First-principles data

LAK on r2SCAN geometries predicts that an In atom (neighbours O at 2.05, 2.09, 2.15 and 2.40 Å; nearest metal Ga at 2.89 Å; 1.83 Å from the defect) at an O vacancy (charge +1; the missing O was bonded to 1 In and 2 Ga; nearest metals Ga at 1.7 Å, In at 1.8 Å, Ga at 2.5 Å, Zn at 3.4 Å and In at 3.4 Å) in low-density non-crystalline InGaZnO₄ (mass density 5.53 g/cm³) (remark: a learned potential made the glass; this form is never the stable one in HSE06) has a s-projected atomic spin population (PAW sphere) of 0.039 electrons, an atomic p spin population (PAW sphere) of 0.052 electrons and a net spin of d character in the atom's projector augmented-wave sphere of 0.018 electrons.